Computed values

formula & space group & functional & result \\
\hline
Ni$_3$Zn$_5$ & Cmmm, orthorhombic & r²SCAN & electrons per atom (filled shells, Ni 3d) 9.1; band centre from the Fermi level (filled shells, Ni 3d) -1.88 eV; electrons per atom (filled shells, Zn 3d) 10; band centre from the Fermi level (filled shells, Zn 3d) -7.77 eV \\
Mg$_3$Ag$_4$ & I4/mmm, tetragonal & r²SCAN & electrons per atom (filled shells, Ag 4d) 9.9; band centre from the Fermi level (filled shells, Ag 4d) -5.12 eV \\